## Pt4AuSn (space group P21/m), (001) surface, 20.8 Å film
DFT (PBEsol) results
γ_surf: 1.21 J m⁻²

## Sc4In2AlN7 (space group #12), Pb_Sc (site 2 of 2), 1 out of 8
DFT (r2SCAN) results
computed widest gap in the density of states around E_F: 0.937 eV
computed highest occupied to lowest unoccupied eigenvalue gap: 0.000 eV